Simulation summary

compound	symmetry	system	method	remark	result
ZrSiO4	I41/amd, no. 141	Au on the Zr site	HSE06 hybrid DFT	-	nearest-neighbour Au–O distance, charge state 0 1.99 angstrom; Au off-site displacement, q = 0 0.36 angstrom; nearest-neighbour Au–O distance, charge state -1 2.02 angstrom; Au off-site displacement, q = -1 0.13 angstrom; nearest-neighbour Au–O distance, charge state -2 2.19 angstrom; Au off-site displacement, q = -2 0.00 angstrom
tungsten oxide WO3	P21/c, no. 14	Au at an interstitial site	r2SCAN meta-GGA	this charge state isn't settled	nearest-neighbour Au–O distance, charge state +4 2.02 angstrom; nearest-neighbour Au–O distance, charge state +3 1.95 angstrom; nearest-neighbour Au–O distance, charge state +1 2.26 angstrom
MgZnO2	Pmc21	Au on Zn's site, an ordered alloy	HSE06 hybrid DFT	-	nearest-neighbour Au–O distance, charge state +2 2.01 angstrom; Au off-site displacement, q = +2 0.38 angstrom; nearest-neighbour Au–O distance, charge state +1 2.03 angstrom; Au off-site displacement, q = +1 0.44 angstrom; nearest-neighbour Au–O distance, charge state 0 2.05 angstrom; Au off-site displacement, q = 0 0.50 angstrom